First-principles data

Q: What does vdW-DF3-opt2 give for orthorhombic SrO₄Cl₂ (No. 68)?
A: The hole eff. mass (directional harmonic avg.) is 2.417 m₀.

Q: What does PBEsol give for a neutral V(Ni) center in tetragonal MoCo₂Ni (No. 139) (32-atom supercell)?
A: The DOS near E_F (about ±0.4 eV) is 1.194 states/eV per atom.

Q: What does BEEF-vdW give for monoclinic ordered Rb₀.₄Na₀.₆Br(010) (No. 12) (slab thickness = 4.5 Å)?
A: The E_vac − E_CBM is 2.25 eV.

Task: estimate the r²SCAN result for a Si(Bi) center in tetragonal SrZnBiF (No. 129) (1 in every 8 substituted).
Answer: substitution energy 0.41 eV

Task: estimate the HISS+SOC result for NbVMo2 (Fm-3m).
Answer: theoretical bandgap 0.00 eV

Q: What does PET-OMAD-S (machine-learned potential) give for cubic Nb₃Ga₂C (No. 213)?
A: The V/N is 14.4 Å³ per atom.

Q: What does r²SCAN give for a neutral V(Se) center (site 1 of 2) in orthorhombic Pb₄SnSe₂Te₃ (No. 44) (30 atoms per supercell, pure elements as reference)?
A: The formation enthalpy is 2.54 eV.

Q: What does r²SCAN give for the (110) surface of ScFeAl2 (P4/mmm) (6.2 Å film) (remark: doubtful)?
A: The spin polarization ratio near the Fermi energy is -11.03 %.

Q: What does HSE06 give for cubic ordered V₃Sn₀.₅Ge₀.₅ (No. 200)?
A: The DOS near E_F (about ±0.4 eV) is 0.891 states/eV per atom.

Q: What does r²SCAN give for a neutral V(Y) center (12-fold site) in monoclinic Y₃Ru₃Zn₈ (No. 12) (28-atom supercell)?
A: The average outward relaxation of the first-neighbor shell around the defect is -0.102 Å and the greatest distance moved by any host atom is 0.302 Å.

Task: estimate the PBEsol result for a Sn(Bi) center in hexagonal LiBaBi (No. 194) (1 in every 8 substituted).
Answer: substitution energy 1.27 eV

Task: estimate the PET-OMat-S (machine-learned potential) result for orthorhombic Y₂S₂Te (No. 71).
Answer: V/N 30.4 Å³ per atom